| Crystal | System | Functional | Remark | Standard Gibbs free energy change at 25 °C [kJ/mol] |
|---|---|---|---|---|
| aqueous conversion of [Sn(C6H4O2)(OH)2(H2O)2] (octahedral, singlet, ligand bound by 2 phenolic O) to [Sn(C6H4O2)(OH)2(H2O)] (trigonal bipyramidal, singlet, ligand bound by 2 phenolic O) | balanced by liquid water; ligand, in any protonation state: catecholate | LC-ωPBE-D3(BJ)/SMD//B3LYP-D4 with no outer waters | not checked against measurements | 13.8 |